Simulation summary

| compound | symmetry | system | method | result |
|---|---|---|---|---|
| hexagonal MgTi4InN2 | P-6m2 | F substitutional on N, 1 in 8 | r²SCAN | average DOS within approximately ±0.4 eV of the Fermi level 0.560 states/eV per atom |
| rhombohedral Hf2AlN | R-3m | neutral Hf-site vacancy, 28-atom cell | optB88-vdW | average DOS within approximately ±0.4 eV of the Fermi level 0.336 states/eV per atom |
| rhombohedral Mg4AuSn | R-3m | neutral O interstitial, 24-atom cell | LDA | average DOS within approximately ±0.4 eV of the Fermi level 0.383 states/eV per atom |
| tetragonal YHfGe | P4/nmm | Sc substitutional on Hf, 1 in 8 | r²SCAN | average DOS within approximately ±0.4 eV of the Fermi level 0.699 states/eV per atom |
| orthorhombic La2AsTe | Pmmn | - | LDA+SOC | average DOS within approximately ±0.4 eV of the Fermi level 0.470 states/eV per atom |
| rhombohedral Al4Hf2ZrC6 | R3m | neutral C-site vacancy (site 3 of 6), 52-atom cell | r²SCAN | average DOS within approximately ±0.4 eV of the Fermi level 0.146 states/eV per atom |
| tetragonal TaWGeSi3 | P4mm | neutral Si-site vacancy (next to 1 Ge, 4 Si, 1 Ta and 4 W), 24-atom cell | HSE06 | average DOS within approximately ±0.4 eV of the Fermi level 0.280 states/eV per atom |
| tetragonal AgCuSb | P4/nmm | Pb substitutional on Sb, 1 in 8 | mBEEF | average DOS within approximately ±0.4 eV of the Fermi level 0.309 states/eV per atom |
| triclinic CuAl7 | P1 | neutral Al-site vacancy (next to 8 Al and 4 Cu), 32-atom cell | HSE03 | average DOS within approximately ±0.4 eV of the Fermi level 0.313 states/eV per atom |
| hexagonal Ta2Fe3Co | P63/mmc | - | LDA | average DOS within approximately ±0.4 eV of the Fermi level 1.400 states/eV per atom; spin polarization around the Fermi energy -6.98 %; maximum spin magnetic moment on a single atom 1.354 μB |
| tetragonal La2PdCu3As4 | P-4m2 | neutral antisite Cu on the La sublattice, 30-atom cell | GGA-PBEsol | average DOS within approximately ±0.4 eV of the Fermi level 0.353 states/eV per atom |
| tetragonal Ca2Au3InAl4 | P-4m2 | neutral antisite In on the Ca sublattice, 30-atom cell | r2SCAN+SOC | average DOS within approximately ±0.4 eV of the Fermi level 0.389 states/eV per atom |